{"compound": "orthorhombic Sc6S2OSe6", "space_group": "Imm2, no. 44", "system": "biaxially strained by -1.2% in the (001) plane", "method": "DFT-HSE06", "calculated E_g [eV]": 3.33}
{"compound": "rhombohedral Ag2TeBr6", "space_group": "R-3, no. 148", "system": "R-3 ordering, 67% unlike pairs", "method": "HSE06+D3(BJ)", "calculated E_g [eV]": 2.89}
{"compound": "tetragonal LiLuCl4", "space_group": "I41/a, no. 88", "method": "DFT-HSE06", "calculated E_g [eV]": 6.24}
{"compound": "Zn3Cd5Se4Te4", "space_group": "Cm", "method": "HSE12", "calculated E_g [eV]": 1.35}
{"compound": "tetragonal FeGa3", "space_group": "P42/mnm, no. 136", "method": "ωB97X", "calculated E_g [eV]": 4.91}
{"compound": "Li2YbErF8", "space_group": "I-4", "method": "r2SCAN0", "remark": "4f levels left out", "calculated E_g [eV]": 10.19}
{"compound": "tetragonal FeIr2Zn", "space_group": "P4/mmm, no. 123", "system": "biaxially strained by +2% in the (001) plane", "method": "WC", "calculated E_g [eV]": 0.00}
{"compound": "monoclinic Nb2WSe6", "space_group": "C2/m, no. 12", "method": "HSE06+D3(BJ)", "calculated E_g [eV]": 0.00}
{"compound": "trigonal BaSbAsO6", "space_group": "P312, no. 149", "method": "GW (G0W0 from r2SCAN)", "calculated E_g [eV]": 5.66}
{"compound": "orthorhombic ordered GeSe0.5Te0.5", "space_group": "Pmn21, no. 31", "method": "GW (G0W0 from r2SCAN)", "calculated E_g [eV]": 0.80}
{"compound": "hexagonal Cu3Ge", "space_group": "P63/mmc, no. 194", "method": "AM05", "calculated E_g [eV]": 0.00}
{"compound": "trigonal ordered Si1.5Sn0.5C", "space_group": "P3m1, no. 156", "system": "at 8 GPa", "method": "DFT-HSE06", "calculated E_g [eV]": 0.00}